First-principles data

Q: What does transition-state theory on HSE06-D3(BJ)//r2SCAN+rVV10 give for the reaction MoO2(acac)* + H2 → MoHO(OH)(acac)* on amorphous Ta₂O₅ carrying chemisorbed O-MoO₂(acac)* (from MoO₂(acac)2 + O-H*, Hacac eliminated), 4.7 OH per nm² (A = 1.27 nm², P = 10 Pa) (remark: not checked against measurements; one patch of a glass that a learned potential made; the precursor's own reaction is doubtful; the reference surface relaxed to a lower form; the slab has a lower form; with estimated vibrations)?
A: The common logarithm of the forward reaction rate coefficient (per second, from the adsorbed state) at 250 °C is -5.4.

Task: estimate the transition-state theory on optB88-vdW//r2SCAN+rVV10 result for the reaction Hf(NMe2)4 → C8H23HfN4* + H* (by C-H scission, on the surface's metal atoms; Hf(NMe2)4 = tetrakis(dimethylamido)hafnium) at a full inhibitor layer of ethanol (bound by EtOH → C2H5O* + ½ H2; 7.8 per nm²) on bare cubic TaN(100), distorted (A = 1.54 nm², P = 10 Pa) (remark: not checked against measurements; from a constrained structure, not a true saddle; its electronic state is in doubt; the final products' energy is unknown; the ideal slab's distortion is peculiar to this cell; with estimated vibrations).
Answer: base-10 logarithm of the per-site net rate in s⁻¹ at 150 °C, assuming no competing reactions -59.9, base-10 logarithm of the per-site net rate in s⁻¹ at 250 °C, assuming no competing reactions -50.2 and base-10 logarithm of the per-site net rate in s⁻¹ at 350 °C, assuming no competing reactions -43.5

Q: What does ωB97M-V//r2SCAN+rVV10 give for the reaction O-H* + Ta(NtBu)(NMe2)3 → O-Ta(NtBu)(NMe2)2* + HNMe2 (Ta(NtBu)(NMe2)3 = (tert-butylimido)tris(dimethylamido)tantalum) at a full inhibitor layer of (dimethylamino)trimethylsilane (bound by SiMe3(NMe2) + H* → SiC3H9* + C2H7N; 2.8 per nm²), less one molecule per cell, on a-SiO₂ (4.1 OH/nm²) (slab cell with a surface area of 1.45 nm²) (remark: not checked against measurements; includes a rearrangement of the surface; one patch of a glass that a learned potential made; the slab has a lower form)?
A: The ΔE‡ shift of the TS level by the inhibitor (inhibited − uninhibited, best site on each) is 0.45 eV.

Task: estimate the transition-state theory on optB88-vdW//r2SCAN+rVV10 result for tetrakis(dimethylamido)hafnium adsorbed on a full inhibitor layer of acetone (bound by acetone → C3H5O* + ½ H2; 4.7 per nm²), less one molecule per cell, on bare W(110) slab (slab cell with a surface area of 1.48 nm²) (remark: not checked against measurements; with estimated vibrations).
Answer: activation energy for molecular desorption from the Arrhenius equation at 250 °C 0.98 eV, 150 °C rate constant for desorption as the intact molecule, as log10(k/s⁻¹) 7.4, 250 °C rate constant for desorption as the intact molecule, as log10(k/s⁻¹) 9.6 and 350 °C rate constant for desorption as the intact molecule, as log10(k/s⁻¹) 11.1

Q: What does transition-state theory on optB88-vdW//r2SCAN+rVV10 give for the reaction MoO2Cl2 → MoO2Cl* + Cl* at a full inhibitor layer of bis(dimethylamino)dimethylsilane (bound by SiMe2(NMe2)2 + H* → SiC4H12N* + C2H7N; 1.7 per nm²), less one molecule per cell, on amorphous HfO2 with 6.7 OH per nm² (1.19 nm² cell, gas at 10 Pa) (remark: not checked against measurements; from a constrained structure, not a true saddle; in the adsorbed product the ligand only bridges to the surface; no saddle was found; one patch of a glass that a learned potential made; the product can fall back, so it assumes a further step that takes 1 s; with estimated vibrations)?
A: The base-10 logarithm of the per-site net rate in s⁻¹ at 250 °C, assuming no competing reactions is -1.1, the base-10 logarithm of the per-site net rate in s⁻¹ at 400 °C, assuming no competing reactions is -3.6 and the base-10 logarithm of the per-site net rate in s⁻¹ at 550 °C, assuming no competing reactions is -5.4.

Task: estimate the transition-state theory on rev-vdW-DF2//r2SCAN+rVV10 result for the reaction C3H4F3S* → C3H4F3* + S* at a full inhibitor layer of CF3C2H4SH (bound by CF3C2H4SH → C3H4SF3* + ½ H2; 6.1 per nm²) on bare Cu(111) slab (slab cell with a surface area of 1.48 nm²) (remark: r2SCAN+rVV10 missed its lab check on layers' densities and losses; a structure isn't fully relaxed; with estimated vibrations).
Answer: Arrhenius Ea,fwd at 250 °C 1.39 eV, log10 of the forward rate constant in s⁻¹ at 250 °C -0.4 and log10 of the forward rate per site in s⁻¹ at 250 °C, ignoring the reverse reaction -0.4

Task: estimate the r2SCAN+rVV10 result for the reaction O-H* + Hf(MeCp)2Me2 → O-Hf(MeCp)2Me* + CH4 (Hf(MeCp)2Me2 = dimethylbis(methylcyclopentadienyl)hafnium) on amorphous MoO3 with 4.1 OH per nm² (a model of molybdenum's native oxide) (1.46 nm² cell) (remark: this method missed its lab check on barriers; from a constrained structure, not a true saddle; one patch of a glass that a learned potential made).
Answer: activation barrier from the adsorbed state 0.43 eV and transition-state energy referenced to the reactants at infinite separation -0.56 eV

Task: estimate the r2SCAN+rVV10 result for the reaction MoO2Cl2 → MoOCl2* + O* at a full inhibitor layer of (dimethylamino)dimethyl(octyl)silane (bound by SiMe2(nOct)(NMe2) → SiC12H28N* + ½ H2; 2.6 per nm²) on bare Mo(110) slab (slab cell with a surface area of 1.54 nm²).
Answer: QTAIM charge of the reacting O atom at the transition state -1.17 e